Computed values

MgCaTe2 in P4/mmm
functional: GGA-PBEsol
bulk modulus: 44 GPa

CdHg2Zn2O5 in R3m
functional: SevenNet-0 (machine-learned potential)
bulk modulus: 100 GPa

PbZnSn2Se4 in C2/m
functional: GGA-PBEsol
bulk modulus: 48 GPa

TiZrHfSe₆ in P312
functional: BEEF-vdW
bulk modulus: 21 GPa

Ir2ZnAl in P4/mmm
functional: rev-vdW-DF2
bulk modulus: 223 GPa

AuSrAs in P6₃/mmc
functional: GGA-PBEsol
bulk modulus: 64 GPa

Pt₂PdTeS₅ in Cm
functional: rVV10
bulk modulus: 44 GPa

ZnMg₂Cu₃Ir₆ in Cmm2
functional: PET-OMAD-S (machine-learned potential)
bulk modulus: 174 GPa

InV₆Sb in Pm3̄
functional: GGA-PBEsol
bulk modulus: 177 GPa

Ca6HfS8 in Fm-3m
functional: PET-OMat-S (machine-learned potential)
bulk modulus: 52 GPa

Zn₂Ca₂O₂SeTe in P3m1
functional: PET-OMat-S (machine-learned potential)
bulk modulus: 54 GPa

Ni₅Nb in F4̄3m
functional: PET-OMat-S (machine-learned potential)
bulk modulus: 205 GPa